Within SevenNet-l3i5 (machine-learned potential), BaPbZr2O6 in Imm2 is found to have an E_f of -2.83 eV/atom.
A two-dimensional crystal of NbSe2IBr in P-1 (1 layer) was studied in rVV10, where its E_f equals -0.73 eV/atom.
Within DFT-PBEsol, Ag2GeSSe2 in Cmc21 is found to have an E_f of -0.17 eV/atom.
Experiment gives NiTiO3 (R-3) a formation enthalpy of -1202.4 kJ/mol (298 K). Within r2SCAN+rVV10, ilmenite NiTiO3 in R-3 (remark: doubtful: it includes the strain energy of another functional's geometry) is found to have an E_f of -2.55 eV/atom.
Within PET-OMat-S (machine-learned potential), SnZn3S4 in P-43m is found to have an E_f of -0.56 eV/atom.
Within DFT (r2SCAN), NaSi6 in Cmcm is found to have an E_f of 0.04 eV/atom.
RuRh2Pt in I4/mmm was studied in DFT (r2SCAN), where its E_f equals -0.01 eV/atom.
Within vdW-DF-cx, a two-dimensional crystal of V2CAs2 in R-3m (1 layer) (remark: doubtful: it includes the strain energy of another functional's geometry) is found to have an E_f of -0.38 eV/atom.
SnPb6GeSe8 in Cm was studied in r2SCAN-L (remark: doubtful: it includes the strain energy of another functional's geometry), where its E_f equals -0.41 eV/atom.
Within hybrid DFT (HSE06), RhPd2Cu5 in I4/mmm (remark: doubtful: it includes the strain energy of another functional's geometry) is found to have an E_f of -0.07 eV/atom.
Within hybrid DFT (HSE06), NbW3Mo2 in Imma (remark: doubtful: it includes the strain energy of another functional's geometry) is found to have an E_f of -0.07 eV/atom.
Within r2SCAN+SOC, Ti4GeN3 in P63/mmc is found to have an E_f of -1.63 eV/atom.
Within DFT (r2SCAN), VNi2Te3 in P21/m (remark: doubtful: it includes the strain energy of another functional's geometry) is found to have an E_f of -0.34 eV/atom.
Cs2TlSb in P21/m was studied in MS0 (remark: doubtful: it includes the strain energy of another functional's geometry), where its E_f equals -0.39 eV/atom.
Within SOGGA, ZrTi3Au4In8 in I4/mmm is found to have an E_f of -0.32 eV/atom.
Experiment gives WTe2 (Pmn21) a formation enthalpy of -38 kJ/mol (single crystal, 298.15 K, fluorine combustion calorimetry). WTe2 in Pnma was studied in OFR2 (remark: doubtful: it includes the strain energy of another functional's geometry), where its E_f equals -0.13 eV/atom.
Within DFT (r2SCAN), YScAuAg in P4mm is found to have an E_f of -0.61 eV/atom.
Y3Sc3AsS5 in Cm was studied in hybrid DFT (HSE06), where its E_f equals -2.04 eV/atom.
Ca5RhPd4 in P4/mmm was studied in SevenNet-0 (machine-learned potential), where its E_f equals -0.61 eV/atom.
Within DFT-PBEsol, ScSbS2 in C2/c is found to have an E_f of -1.21 eV/atom.
Within PET-OMat-S (machine-learned potential), RuCo4Al4Si in Amm2 is found to have an E_f of -0.62 eV/atom.
Ca3Au2AgIn3 in P-62m was studied in vdW-DF3-opt2 (remark: doubtful: it includes the strain energy of another functional's geometry), where its E_f equals -0.62 eV/atom.
Within DFT-PBEsol, TaNiGa in P-6m2 is found to have an E_f of -0.33 eV/atom.
CdHgZn2TeSe3 in Pm was studied in PET-MAD-S 1.6 (machine-learned potential), where its E_f equals -0.59 eV/atom.
Within DFT-PBEsol, Hf3TiNi2Si4 in Amm2 is found to have an E_f of -0.83 eV/atom.
Pd6Ge2As in P-62m was studied in rev-vdW-DF2 (remark: doubtful: it includes the strain energy of another functional's geometry), where its E_f equals -0.38 eV/atom.
Ta3WAl12 in Immm was studied in PET-OMAD-S (machine-learned potential), where its E_f equals -0.27 eV/atom.
Al2MoW4 in R-3m was studied in PET-OMat-S (machine-learned potential), where its E_f equals 0.02 eV/atom.
Zr3Ni4Ge4 in Immm was studied in MACE-MPA-0 (machine-learned potential), where its E_f equals -0.72 eV/atom.
Within WC, RuIr in P-3m1 (remark: doubtful: it includes the strain energy of another functional's geometry) is found to have an E_f of -0.02 eV/atom.
Heusler ScPd2Ga was studied in DFT-PBEsol, where its E_f equals -0.89 eV/atom.
ScTi2Zn6 in P6/mmm was studied in hybrid DFT (HSE06) (remark: doubtful: it includes the strain energy of another functional's geometry), where its E_f equals -0.21 eV/atom.